Zr_W–H_ad complex in free-standing monolayer 2H-WS2
functional: HSE06
remark: the same atoms are lower as another defect; such values missed their lab check
transition level above valence band (0/-1): 0.82 eV
transition level below conduction band (0/-1): 1.54 eV
transition level relative to the vacuum level (0/-1): -5.29 eV

alpha-Al2O3 [R-3c], rhodium on the aluminum site, total magnetic moment 1 μB for q = +1 and 0 μB for q = 0
functional: HISS
remark: this method missed its lab check
transition level above valence band (+1/0): 1.96 eV
transition level below conduction band (+1/0): 7.49 eV

additional rhodium atom in the amorphous HfO2 matrix, ground-state site in each structural model, averaged over models
functional: DD-PBE0 on r2SCAN geometries
remark: not checked against measurements; a learned potential made the glass
transition level above valence band (+3/+1): 2.37 eV
transition level above valence band (+1/0): 3.94 eV
transition level above valence band (0/-1): 4.11 eV

Ga on Sn's site in free-standing monolayer 1T-SnSe2
functional: HSE06
remark: the defect holds the carrier little better than the perfect sheet does; such values missed their lab check
transition level above valence band (+2/+1): 0.11 eV
transition level below conduction band (+2/+1): 1.41 eV
transition level relative to the vacuum level (+2/+1): -6.47 eV

monoclinic ZrO2 [P21/c], interstitial Pt
functional: HSE06
remark: a lower state may be missing; spin-orbit coupling matters here, and is left out; less sure for a partly filled d or f shell; the host's gap may be too narrow; this method missed its lab check
transition level above valence band (+2/0): 3.45 eV
transition level below conduction band (+2/0): 1.82 eV

ordered Hf0.5Zr0.5O2 [Cmmm], boron on the oxygen site, occupying the 4j lattice site, whose first shell has 2 hafnium and 1 zirconium atoms at 2.10 Å on average
functional: r2SCAN with HSE06 band edges
remark: the host's gap may be too narrow
transition level above valence band (+3/-3): 4.02 eV
transition level below conduction band (+3/-3): 1.28 eV

C interstitial within a freestanding 1T-SnS2 monolayer
functional: HSE06
remark: depends on the cell's size; the same atoms are lower as another defect; a charge is only barely stable; such values missed their lab check
transition level above valence band (0/-1): 2.49 eV
transition level below conduction band (0/-1): 0.04 eV
transition level relative to the vacuum level (0/-1): -4.96 eV

zinc-blende AlAs, interstitial titanium
functional: DD-RSH-CAM
remark: a lower state may be missing; less sure for a partly filled d or f shell; this method missed its lab check
transition level above valence band (+2/+1): 0.93 eV
transition level below conduction band (+2/+1): 1.30 eV

bixbyite Dy2O3, interstitial molybdenum
functional: G0W0 from r2SCAN + r2SCAN relaxation energies
remark: a lower state may be missing; less sure for a partly filled d or f shell; the host's gap may be too narrow; not converged with the cell's size; not checked against measurements
transition level above valence band (+1/0): 4.33 eV

monoclinic Ga2O3, oxygen divacancy, O sites with 3 Ga ligands, mean bond length 1.91 Å, and 3 Ga ligands, mean bond length 1.87 Å, net spin moment 1 μB when the charge is +3 and 0 μB when it is +2, metastable geometry at charge +3
functional: r2SCAN
remark: one charge is never the lowest (negative U); the pair isn't bound at some charges; one charge would lose its carrier to a band; this method missed its lab check
transition level above valence band (+3/+2): -0.01 eV
transition level below conduction band (+3/+2): 3.03 eV

InGaZnO4 [P2/m], defect pair of lithium on the zinc site and tungsten on the indium site, ordered-cation model, ground-state structure for each q
functional: r2SCAN
remark: one charge would lose its carrier to a band; not checked against measurements
transition level above valence band (+1/0): 2.14 eV
pressure coefficient of the transition level's height above the valence band (+1/0): -15 meV/GPa
pressure coefficient of the transition level's depth below the conduction band (+1/0): 35 meV/GPa

Co on W's site beside a vacancy of Se in free-standing monolayer 2H-WSe2
functional: r2SCAN+rVV10+SOC
remark: such values missed their lab check
transition level above valence band (-1/-2): 1.64 eV
transition level below conduction band (-1/-2): -0.22 eV
transition level relative to the vacuum level (-1/-2): -3.45 eV

interstitial oxygen in amorphous indium gallium zinc oxide (In:Ga:Zn = 1:4:1), at a site where it rests at charge 0 as a peroxide ion, with O bonded to Zn at 1.96 Å, Ga at 2.08 Å, and O bonded to Ga at 1.88 Å, Zn at 2.08 Å
functional: r2SCAN
remark: a learned potential made the glass; not checked against measurements, and a related check on crystals missed; one site in one model
transition level above valence band (0/-2): 1.25 eV

wurtzite AlN [P63mc], Ni on Al's site
functional: r2SCAN with HSE06 band edges
remark: less sure for a partly filled d or f shell; the host's gap may be too narrow; this method missed its lab check
transition level above valence band (+1/0): 0.76 eV
transition level below conduction band (+1/0): 4.84 eV
transition level above valence band (0/-1): 2.65 eV
transition level below conduction band (0/-1): 2.94 eV
transition level above valence band (-1/-2): 4.78 eV
transition level below conduction band (-1/-2): 0.82 eV

in-layer Ga interstitial in free-standing GaTe monolayer
functional: HSE06
remark: the same atoms are lower as another defect; one charge is never the lowest in HSE06 (negative U); such values missed their lab check
transition level above valence band (+1/0): 1.45 eV
transition level below conduction band (+1/0): 0.72 eV
transition level relative to the vacuum level (+1/0): -4.28 eV
transition level above valence band (0/-1): 1.39 eV
transition level below conduction band (0/-1): 0.78 eV
transition level relative to the vacuum level (0/-1): -4.34 eV

free-standing 2H-MoSe2 monolayer with Cu at the Se site
functional: HSE06
remark: such values missed their lab check
transition level above valence band (+1/0): 0.54 eV
transition level below conduction band (+1/0): 1.43 eV
transition level relative to the vacuum level (+1/0): -5.18 eV
transition level above valence band (0/-1): 1.37 eV
transition level below conduction band (0/-1): 0.60 eV
transition level relative to the vacuum level (0/-1): -4.35 eV